1. HfSSe (P2/m), +2.25% biaxial (100) strain at constant perpendicular cell length: PBE+D3(BJ) (remark: without LO-TO splitting) highest-frequency Γ mode without LO–TO splitting 301 cm^-1
2. AlIn3PSb3 (R3m): r2SCAN meta-GGA (remark: without LO-TO splitting) highest-frequency Γ mode without LO–TO splitting 349 cm^-1